Calculated properties

Compound; Space group; Case; measured; Functional; Remark; Result
trigonal zirconium disulphide (ZrS2); #164; -; a = 3.661 Å (CdI2 type), density 3.87 g/cm³ (C6 (CdI2 type), 298 K); PBE+D3(BJ); -; "lattice constant a 3.634 Å; lattice constant c 5.717 Å; density 3.946 g/cm³; mean distance to the nearest neighbour 2.557 Å; mean spacing of the layers 5.717 Å"
monoclinic ordered Hf0.5Ti0.25Zr0.25S2; #10; -; -; MACE-MPA-0+D3(BJ) (machine-learned potential); -; bulk modulus 45 GPa
MoTe2; P21/m; -; -; rev-vdW-DF2; -; density of states within about 0.4 eV of the Fermi level 0.371 states/eV per atom
ZrTiN2; P4/mmm; (110) surface, 11.1 Å film; -; PET-MAD-S 1.6 (machine-learned potential); -; surface energy 1.3 J/m2
hexagonal HfFePb; #189; -; -; DFT-PBEsol; -; "density 13.29 g/cm³; mean distance to the nearest neighbour 2.670 Å; lattice constant a 6.489 Å; lattice constant c 4.539 Å; mean distance from Pb to its 9 nearest neighbours 2.842 Å"
orthorhombic MgY2NiCu; #65; -; -; DFT (r2SCAN); -; density of states within about 0.4 eV of the Fermi level 0.739 states/eV per atom
monoclinic Co2GaAs (100) surface; #4; 9.3 Å thick; -; DFT (LDA); doubtful: it includes the strain energy of another functional's geometry; surface energy 2.1 J/m2
monoclinic lithium nickel dioxide (LiNiO2); #12; (100) surface, 9.6 Å thick; -; DFT-PBE; -; electron affinity 6.3 eV
trigonal GaAlNP (11-20) surface; #156; 7.0 Å thick; -; HSEsol; -; electron affinity 3.6 eV
ZrTiSi2; Pmn21; (100) surface, 5.6 Å film; -; DFT-PBEsol; -; density of states within about 0.2 eV of the Fermi level 0.551 states/eV per atom
InGaO3; R32; -; -; SevenNet-l3i5 (machine-learned potential); -; formation energy -1.7 eV/atom
orthorhombic disilicon dinitride oxide (Si2N2O); #36; (110) surface, 14.1 Å thick; -; PBE0; -; electron affinity 2.0 eV
tetragonal ordered Sr2Zr0.5Ti0.5MnO6; #139; -; -; DFT (LDA); "not the ground state; doubtful"; "density of states within about 0.4 eV of the Fermi level 0.145 states/eV per atom; spin polarisation near the Fermi level 81.89 %"
MgCuAl2; -; slab cut parallel to the (001) plane, approx. thickness 14 Å, Ge instead of the outermost Al; -; DFT-PBEsol; -; calculated band gap 0.0 eV
rutile-type zirconium(IV) oxide; -; point defect F(O), 1/16 substitution; -; DFT (LDA); doubtful: it includes the strain energy of another functional's geometry; substitution energy 1.1 eV
B1 scandium monophosphide (001) surface; -; 13.3 Å thick; -; DFT (r2SCAN); -; density of states within about 0.2 eV of the Fermi level 0.086 states/eV per atom